First-principles data

GGA-PBEsol predicts that AgTaN2 in I-42d has a bulk modulus of 132 GPa.
PET-OMat-S (machine-learned potential) predicts that hexagonal Ca-Ni-Ga compound CaNi4Ga6 in P-6m2, hexagonal has a bulk modulus of 104 GPa.
HSE predicts that Hf2WGa3 in R-3m has a bulk modulus of 158 GPa.
MACE-MPA-0+D3(BJ) (machine-learned potential) predicts that monoclinic CdHg2S3 (cadmium mercury sulfide) in Cc, monoclinic has a bulk modulus of 56 GPa.